DFT results

GAM run on Zr5Ni2Pd [P-4m2] finished: mean density of states in a window of roughly ±0.2 eV centred on EF = 1.057 states/eV per atom
rMS-RPBEl run on ordered Ge1.5Si0.5C [P1], at 5 GPa finished: mean density of states in a window of roughly ±0.2 eV centred on EF = 0.066 states/eV per atom
PBEsol run on TaZrCN [R-3m] finished: mean density of states in a window of roughly ±0.2 eV centred on EF = 0.284 states/eV per atom
r2SCAN run on marcasite-type rhodium pernitride, -0.8% uniaxial strain along [010] finished: mean density of states in a window of roughly ±0.2 eV centred on EF = 0.534 states/eV per atom, E_strain = 1.337 meV/atom, uniaxial stress (tension positive) = -5.317 GPa
MS2 run on ordered Zr0.5Ti0.5Co [Fm-3m], -2.4% biaxial strain in the (111) plane finished: mean density of states in a window of roughly ±0.2 eV centred on EF = 0.622 states/eV per atom, average vF = 3.319 10⁵ m/s, spin polarization around the Fermi energy = 56.66 %, highest spin moment of any atom = 1.274 μ_B
PBEsol run on In3GeN [Pm-3m], at 12 GPa finished: mean density of states in a window of roughly ±0.2 eV centred on EF = 0.197 states/eV per atom
r2SCAN+rVV10 run on TiMo5NiPt [Pmm2], on the lattice of TiTa5NiPt finished: mean density of states in a window of roughly ±0.2 eV centred on EF = 1.193 states/eV per atom
HSE06 run on Hf6SnBi2 [P-62m], -1.5% uniaxial strain along [0001] finished: mean density of states in a window of roughly ±0.2 eV centred on EF = 0.284 states/eV per atom